Computed values

| Compound | Space group | System | Functional | K0 [GPa] |
|---|---|---|---|---|
| LaFeGe₃ | #107 | spin-paired calculation | DFT (r2SCAN) | 101 |
| K₂Hg₃Ge₂Te₈ | #5 | - | r2SCAN+rVV10 | 17 |
| Gd₂OsIn₈ | #123 | - | DFT (r2SCAN) | 72 |
| Ti₃MoAl₂ | #139 | - | DFT (r2SCAN) | 144 |
| LiO₃ | #44 | - | r2SCAN+rVV10 | 49 |
| Ni₃IrH | #221 | - | DFT (r2SCAN) | 249 |
| CaSiF₆ | #225 | - | DFT (r2SCAN) | 70 |
| LiInTeSe | I212121 | - | r2SCAN+rVV10 | 32 |
| TbRhZn | #62 | - | DFT-PBE | 101 |
| Th₃Ni₂RuAl₃ | #189 | - | DFT (r2SCAN) | 112 |
| LaAgBiSb | P4/nmm | - | DFT (r2SCAN) | 62 |
| Ti2VC3 | I4/mmm | - | DFT (r2SCAN) | 281 |